compound  symmetry  case  functional  remark  result
ordered CdS0.4Se0.6  I4/mmm, No. 139  -3.6% uniaxial strain along [001], other dimensions held  r2SCAN  -  mean nearest-neighbour (NN) spacing 2.658 Å; minimum distance from Cd to its nearest neighbors 2.584 Å; longest Cd–X distance (X = first-shell neighbor) 2.805 Å
Se5Sn7Te2  R-3m, No. 166  +1.12% shear strain between [0001] and [1-100]  r2SCAN  -  mean nearest-neighbour (NN) spacing 3.039 Å; minimum distance from Te to its nearest neighbors 3.145 Å; longest Te–X distance (X = first-shell neighbor) 3.168 Å
ordered PbSi0.25Ge0.75  Pmm2, No. 25  on the lattice of Sn4SiGe3  r2SCAN  -  mean nearest-neighbour (NN) spacing 2.593 Å; mean Pb-site bond distance (CN = 4) 2.803 Å
B2PdPt5  Immm, No. 71  on the lattice of PdNi5B2  r2SCAN  -  mean nearest-neighbour (NN) spacing 2.097 Å; average Pt-site bond length (first coordination sphere) 2.050 Å
Mg3Pb5S8  R3m  on the lattice of Mg3Cd5S8  r2SCAN  -  mean nearest-neighbour (NN) spacing 2.466 Å; mean Pb-site bond distance (CN = 4) 2.660 Å
BaHg4Sr2  Immm, No. 71  -4.5% biaxial strain in the (001) plane, other dimensions held  r2SCAN  -  mean nearest-neighbour (NN) spacing 3.115 Å; minimum distance from Ba to its nearest neighbors 3.485 Å; longest Ba–X distance (X = first-shell neighbor) 3.803 Å
AuF6Rb  R-3, No. 148  +1% biaxial strain in the (0001) plane, other dimensions held  HSE06  doubtful: two programs disagree under PBEsol  mean nearest-neighbour (NN) spacing 2.051 Å
RbClF6  R-3m  on the lattice of KClF6  HSE06  -  mean nearest-neighbour (NN) spacing 1.932 Å; mean Rb-site bond distance (CN = 12) 3.080 Å
Au3Cu7  C2/m  +2.4% uniaxial strain along [100], other dimensions held  r2SCAN  -  mean nearest-neighbour (NN) spacing 2.634 Å; minimum distance from Au to its nearest neighbors 2.607 Å; longest Au–X distance (X = first-shell neighbor) 2.839 Å
AuIn5Pd3Sn3  Cm, No. 8  on the lattice of Cu3AuIn5Sn3  r2SCAN  -  mean nearest-neighbour (NN) spacing 2.761 Å; mean Pd-site bond distance (CN = 8) 2.762 Å
B2NSb  -  2D form, +0.75% biaxial strain in its plane  r2SCAN  -  mean nearest-neighbour (NN) spacing 1.656 Å; out-of-plane distance between the outermost atoms 2.750 Å; minimum distance from N to its nearest neighbors 1.466 Å; longest N–X distance (X = first-shell neighbor) 1.470 Å
AtNTi  Pmmn, No. 59  on the lattice of HfNAt  r2SCAN+D3(BJ)  -  mean nearest-neighbour (NN) spacing 2.368 Å; mean Ti-site bond distance (CN = 4) 2.071 Å
ordered PtSi0.5Sn0.5  Fdd2, No. 43  on the lattice of Pt2GeSn  PBEsol  -  mean nearest-neighbour (NN) spacing 2.544 Å; mean Si-site bond distance (CN = 6) 2.553 Å
C4H9Sb7  P21/m  -  r2SCAN+D3(BJ)  -  mean nearest-neighbour (NN) spacing 1.616 Å
Sc2PtAl4Pb2  I4/mmm  on the lattice of Sc2PtAl4Ge2  r2SCAN  -  mean nearest-neighbour (NN) spacing 2.598 Å; mean Pb-site bond distance (CN = 9) 2.892 Å
Au3W  Pmmn, No. 59  +1.5% uniaxial strain along [010], other dimensions held  r2SCAN  -  mean nearest-neighbour (NN) spacing 2.772 Å; minimum distance from W to its nearest neighbors 2.788 Å; longest W–X distance (X = first-shell neighbor) 3.054 Å